Simulation summary

Crystal & Space group & Theory & Result \\
\hline
Ga₇Li₂ & Cm & r2SCAN & average atomic basin volume of lithium from Bader analysis 4.0 Å3; average atomic basin volume of gallium from Bader analysis 23.1 Å3 \\
Sn₂GeAsP₂ & Fmm2 & r2SCAN & average atomic basin volume of tin from Bader analysis 20.4 Å3; average atomic basin volume of germanium from Bader analysis 18.6 Å3; average atomic basin volume of arsenic from Bader analysis 24.4 Å3; average atomic basin volume of phosphorus from Bader analysis 23.4 Å3 \\
Ta4Ir & I4/m & r2SCAN & average atomic basin volume of tantalum from Bader analysis 16.0 Å3; average atomic basin volume of iridium from Bader analysis 21.6 Å3 \\
In₃Cu₃Sr & Pmmn & r2SCAN & average atomic basin volume of strontium from Bader analysis 19.2 Å3; average atomic basin volume of copper from Bader analysis 17.9 Å3; average atomic basin volume of indium from Bader analysis 23.1 Å3 \\
C18H32N4O4 & P-1 & r2SCAN+rVV10 & average atomic basin volume of carbon from Bader analysis 7.5 Å3; average atomic basin volume of hydrogen from Bader analysis 6.5 Å3; average atomic basin volume of oxygen from Bader analysis 17.4 Å3; average atomic basin volume of nitrogen from Bader analysis 13.4 Å3 \\
Mg₂Ba₂As₃ & C2/m & r2SCAN+rVV10 & average atomic basin volume of barium from Bader analysis 28.1 Å3; average atomic basin volume of magnesium from Bader analysis 7.3 Å3; average atomic basin volume of arsenic from Bader analysis 42.6 Å3 \\
Bi₂Sr₆O₁₁ & P1 & r2SCAN & average atomic basin volume of strontium from Bader analysis 17.3 Å3; average atomic basin volume of bismuth from Bader analysis 13.9 Å3; average atomic basin volume of oxygen from Bader analysis 16.2 Å3 \\
C₅H₉NOS & P2₁/c & r2SCAN+rVV10 & average atomic basin volume of carbon from Bader analysis 8.3 Å3; average atomic basin volume of hydrogen from Bader analysis 6.5 Å3; average atomic basin volume of oxygen from Bader analysis 15.1 Å3; average atomic basin volume of nitrogen from Bader analysis 13.6 Å3; average atomic basin volume of sulfur from Bader analysis 33.0 Å3 \\
Ir₃B₂ & Fdd2 & r2SCAN & average atomic basin volume of iridium from Bader analysis 15.8 Å3; average atomic basin volume of boron from Bader analysis 5.9 Å3 \\
ZnAu₃Mn₂ & Cmmm & r2SCAN & average atomic basin volume of manganese from Bader analysis 11.2 Å3; average atomic basin volume of gold from Bader analysis 21.1 Å3; average atomic basin volume of zinc from Bader analysis 11.7 Å3 \\
Zn₁₅Ag₂Ba₂ & R3̄m & r2SCAN & average atomic basin volume of barium from Bader analysis 24.9 Å3; average atomic basin volume of silver from Bader analysis 19.0 Å3; average atomic basin volume of zinc from Bader analysis 16.7 Å3 \\
Zn₃AgCo₂ & Cmmm & r2SCAN & average atomic basin volume of cobalt from Bader analysis 12.9 Å3; average atomic basin volume of silver from Bader analysis 16.6 Å3; average atomic basin volume of zinc from Bader analysis 12.5 Å3 \\
RhMgF₆ & P312 & r2SCAN & average atomic basin volume of magnesium from Bader analysis 4.6 Å3; average atomic basin volume of rhodium from Bader analysis 10.3 Å3; average atomic basin volume of fluorine from Bader analysis 13.0 Å3 \\
Ca₂SeS & P4/nmm & r2SCAN & average atomic basin volume of calcium from Bader analysis 13.6 Å3; average atomic basin volume of selenium from Bader analysis 37.0 Å3; average atomic basin volume of sulfur from Bader analysis 34.3 Å3 \\
Na₂Fe₃P₃O₁₂ & C2/c & r2SCAN+U & average atomic basin volume of sodium from Bader analysis 8.5 Å3; average atomic basin volume of iron from Bader analysis 9.0 Å3; average atomic basin volume of phosphorus from Bader analysis 2.7 Å3; average atomic basin volume of oxygen from Bader analysis 14.0 Å3 \\
Ir₄La₈Ba & C2/m & r2SCAN & average atomic basin volume of barium from Bader analysis 49.7 Å3; average atomic basin volume of lanthanum from Bader analysis 33.4 Å3; average atomic basin volume of iridium from Bader analysis 37.9 Å3 \\